DFT results

r2SCAN gives a Mg dopant on an In site (Mg_{In}) in GaInSSe in P2/m, no. 10 (1 in 8) (remark: doubtful: it includes the strain energy of another functional's geometry) a substitution energy of 0.35 eV.

r2SCAN+rVV10 gives Mg substituting for V in V2GaC in P63/mmc (1 in 16) a substitution energy of 1.87 eV.

r2SCAN predicts that a Cr dopant on a Nb site (Cr_{Nb}) in A15 PtNb3 in Pm-3n, no. 223 (1 in 24) has a substitution energy of 0.57 eV.

r2SCAN predicts that a Cd dopant on an Al site (Cd_{Al}) in AlCu2AgS4 in I-42m, no. 121 (1 in 4) has a substitution energy of 2.41 eV.

SOGGA gives a Co dopant on a Ru site (Co_{Ru}) (site 3 of 4) in Ru7Ba2O18 in P-1, no. 2 (1 in 7) (remark: doubtful: it includes the strain energy of another functional's geometry) a substitution energy of 0.72 eV.

PET-OMat-S (machine-learned potential) predicts that a Ge dopant on an As site (Ge_{As}) (site 2 of 3) in Al5InN3As3 in Cm, no. 8 (1 in 9) has a substitution energy of 1.22 eV.

r2SCAN gives an As dopant on a Ge site (As_{Ge}) (next to 3 Ge and 1 Si) in ordered Si0.5Ge0.5 in Cmc21, no. 36 (1 in 18) a substitution energy of 0.40 eV.

PET-OMAD-S (machine-learned potential) gives a Sb dopant on a Mo site (Sb_{Mo}) (11-fold site) in Al8Mo3 in C2/m, no. 12 (1 in 9) a substitution energy of 2.66 eV.

r2SCAN gives a Se dopant on a Zn site (Se_{Zn}) in ilmenite-type zinc metagermanate in R-3, no. 148 (1 in 8) a substitution energy of 5.75 eV.

BEEF-vdW predicts that a Hf dopant on a Zr site (Hf_{Zr}) in AgPtZrMg in F-43m, no. 216 (1 in 8) (remark: doubtful: it includes the strain energy of another functional's geometry) has a substitution energy of 0.07 eV.

HSE06 predicts that a Pd dopant on a Pt site (Pd_{Pt}) in PtSrBa in F-43m, no. 216 (1 in 8) (remark: doubtful: it includes the strain energy of another functional's geometry) has a substitution energy of 0.58 eV.

PBEsol predicts that an Au dopant on a Ge site (Au_{Ge}) in copper germanium sulfide in Imm2, no. 44 (1 in 5) has a substitution energy of 1.26 eV.